Crystal & Symmetry & System & Method & Remark & Result \\
\hline
monoclinic Ag2Cu2TeO6 & C2/m & - & PBEsol & - & hole effective mass m_h* harmonically averaged over directions 2.226 m₀; largest on-site spin moment 0.530 Bohr magnetons \\
monoclinic Fe3CoB4 & Pm & +1% uniaxial strain along [001] & PBE & - & net magnetic moment μ 0.4 μ_B/atom \\
trigonal LaLuY2O6 & P3m1 & -2.25% biaxial strain in the (0001) plane & rev-vdW-DF2 & doubtful: it includes the strain energy of another functional's geometry & elastic strain energy 10.35 meV atom⁻¹ \\
monoclinic Sc7AlN8 & C2/m & -2.4% uniaxial strain along [100] & SevenNet-0 (machine-learned potential) & - & cell volume per atom 11 Å³/atom \\
ZrMoN2 & P-3m1 & P-3m1 order with 62% unlike pairs & PBEsol & - & formation energy from the elements -1.0 eV/atom \\
Li4Cl3Br & Cmmm & -2% uniaxial strain along [100] & PBE & - & theoretical min. direct gap 5.522 eV \\
Sn2CGe & P-4m2 & - & r²SCAN & - & Debye temperature (elastic) 326.8 K \\
Al2PAs & F-43m & - & PBEsol & - & hole effective mass m_h* harmonically averaged over directions 0.277 m₀; energy per atom referenced to the P-4m2 atomic arrangement 1.514 meV atom⁻¹ \\
L11 CuPt & - & on the lattice of NiPt & PBE & - & average v_F 7.821 10⁵ m/s \\
tetragonal Sr2MgGe2O7 & P-42_1m & - & rSCAN & doubtful & hole effective mass m_h* harmonically averaged over directions 6.331 m₀ \\
BiSb3Se2Te4 & - & sheet & HSE06@PBE & - & theoretical min. direct gap 1.328 eV \\
orthorhombic Hf2CN & Pmmn & - & PBE & - & lattice constant a 3.260 Å; length of lattice vector b 4.594 Å; c-axis lattice parameter 6.528 Å; ρ 13.01 g/cc; mean NN distance 2.282 Å; shortest center-to-vertex distance in the N coordination polyhedron 2.298 Å \\